DFT results

Formula; System; Functional; Remark; Charge state with the lowest formation energy at every Fermi level in the InAs gap [e]
V_As near the Al2O3/InAs(001) interface (In-terminated InAs); 8.2 Å into the InAs from interface 2, the lower cation-terminated (001) face of InAs against Al2O3, at a site bonded to 4 In; r2SCAN; "one site in one model; shallow levels aren't counted"; 1